Computed values

Q: What does DFT-r2SCAN give for orthorhombic Nb14PdPt [Cmmm, No. 65]?
A: The average QTAIM atomic volume of Nb is 17.1 Å^3, the average QTAIM atomic volume of Pd is 19.7 Å^3 and the average QTAIM atomic volume of Pt is 22.6 Å^3.

Q: What does DFT-r2SCAN give for orthorhombic Sc2InN [Cmcm, No. 63]?
A: The shortest Sc–N bond length is 2.23 Å and the nearest-neighbour spacing d(In–In) is 2.82 Å.

Q: What does DFT-r2SCAN give for orthorhombic Sc2MgZr4 [Cmmm, No. 65]?
A: The formation energy is 0.09 eV per atom.

Q: What does r2SCAN+rVV10 shifted to the HSE06 gap give for FrBiCdCl6 [P312]?
A: The threshold energy for direct absorption of 1 per micrometer is 5.08 eV, the theoretical blueshift of the absorption onset from the bandgap is 0.06 eV, the threshold energy for direct absorption of 10 per micrometer is 5.15 eV, the absorption coefficient at 589 nm from direct transitions is 0.00 per μm and the photovoltaic efficiency limit of a 0.5 μm film from direct optical transitions is 0.0 %.